[PBE+D3(BJ)] platinum telluride (PtTe) (No. 166), +2% uniaxial strain along [1-100]: density of states within about 0.2 eV of the Fermi level = 0.481 states/eV per atom, mean Fermi velocity = 8.182 10⁵ m/s, energy relative to the unstrained cell = 2.234 meV/atom, uniaxial stress, positive in tension = 1.661 GPa
[DFT (PBE)] hafnium zirconium niobium oxide (Hf2ZrNbO8) (No. 25), +2% biaxial strain in the (001) plane, other dimensions held (remark: doubtful: the average over energy may be far from the value at the Fermi level itself, and can even change the other way): density of states within about 0.4 eV of the Fermi level = 0.254 states/eV per atom
[PET-OMat-S (machine-learned potential)] WSiC2 (No. 156) (remark: without LO-TO splitting): highest zone-center phonon = 782 cm⁻¹
[PBE+D3(BJ)] 1T-HfS2 (P-3m1), +0.75% shear strain between [1-100] and [0001]: static dielectric constant = 30; vs experiment: unstrained HfS2 (CdI2 type, P-3m1): static permittivity = 20.5 (in the basal plane, 298 K, from oscillator fit to reflectance, infrared reflectance)